Calculated properties

Compound, Theory, Remark, log10 of the rate constant of the forward reaction in s⁻¹ at 200 °C, log10 of the rate constant of the forward reaction in s⁻¹ at 300 °C, log10 of the rate constant of the forward reaction in s⁻¹ at 400 °C, "log10 of the site-normalized backward rate constant in s⁻¹ at unit coverages, 300 °C", "log10 γ at 300 °C, γ = reaction probability per gas-surface collision"
dissociation of adsorbed SiF₃CH₃ into adsorbed SiF₂CH₃ and F on Mo(110), harmonic transition-state theory on optB88-vdW//rev-vdW-DF2, the same calculation in rev-vdW-DF2 missed its lab check on barriers; DFT didn't follow the whole path, 7.4, 8.0, 8.5, 2.9, -4.1